DFT results

am-InGaZnO4, O atom (bonded to 2 Ga and 1 Zn; 2.45 Å from the defect) at an O vacancy holding one H (charge +1; as H on metal; the missing O was bonded to 2 Ga and 2 Zn; nearest metals Zn at 1.7 Å, Ga at 1.7 Å, Ga at 2.3 Å, Zn at 2.6 Å and Zn at 3.6 Å) | r2SCAN meta-GGA (remark: such values missed their lab check; a learned potential made the glass) | quadrupole coupling C_Q of ¹⁷O: 3.92 MHz | field-gradient asymmetry η: 0.40